Simulation summary

## one Re atom on free-standing monolayer 1H-WS2 with a vacancy of one W and three of its S neighbours (cut from the upper face)
r²SCAN+rVV10 results
remark: this method missed its lab check
E_b at the lowest-energy site, relative to the free atom (positive = bound): 8.59 eV
formation energy at the most stable site, referenced to bulk Re: -0.63 eV
energy at the most stable site relative to an adatom on the pristine sheet: -7.44 eV

## the reaction Ni(tmeda)Cl2(g) + H2O2(g) → Ni(s) + tmeda(g) + O2(g) + 2 HCl(g), tmeda: tetramethylethylenediamine
CCSD(T) with measured sublimation enthalpies results
ΔH_rxn(298 K): 2.88 eV

## polar o-HfO₂ with 6.25% of the cations replaced by Sr and 3.12% of the O sites left vacant as compensation, epitaxial constraint: polar phase (111), biaxial strain -2%, orientation of lowest energy for this phase, 1 SQS, Hf₃₀Sr₂O₆₂
HSE06 on r²SCAN+rVV10 geometries results
remark: not checked against measurements
calculated E_g (counting any defect levels): 5.43 eV

## pristine α-Al₂O₃(0001), surface Al atom (bonded to 3 O and H; 0.4 Å above the adsorbate-free surface's top heavy atom) beside intact adsorbed SiH3Cl, adsorbed at a surface density of 0.73 × 10¹⁴ per cm²
PBEsol ΔSCF on r²SCAN+rVV10 geometries results
remark: its lab check passed, but had no case like this; partly dissociated, with a bond stretched by over 18%; at best metastable, as a reacted form is lower; a bond of the surface opens
Al 2p3/2 chemical shift referenced to the substrate's own Al 2p3/2 line: 0.44 eV